Calculated properties

L12 LaSn3 [Pm-3m] by PBE → average band velocity magnitude at EF 5.941 10⁵ m/s
orthorhombic InGaSe2 [No. 23], biaxially strained by +3.6% in the (001) plane, cell otherwise fixed by r²SCAN → E(ε) − E(0) 14.60 meV per atom, ⟨σ∥⟩ (tension positive) 2.386 GPa
tetragonal EuFe4B4 [No. 86] by PBE+U → computed band gap on the k-point mesh, which may exceed the true gap (0 if below 0.1 eV) 0.00 eV
TlGaSeTe, 2D sheet by HSE06@PBE (remark: doubtful) → valence band maximum below the vacuum level 5.52 eV
AuMnS2 [R-3m] by PW91 → average DOS within approximately ±0.4 eV of the Fermi level 0.376 states/eV per atom, largest local spin magnetic moment μ_spin 1.890 μB
HgTe [F-43m] by rSCAN → E − E(P3121) -156.2 meV per atom
hexagonal Sc2GaAlO6 [No. 187], under an applied pressure of 8 GPa by RPBE → hole effective mass mh* harmonically averaged over directions 1.109 m_e
CuAu-ordered Ga2AsP [P-4m2], +1% biaxial strain in the (001) plane by SevenNet-l3i5 (machine-learned potential) → volume per atom 22.3 Å3/atom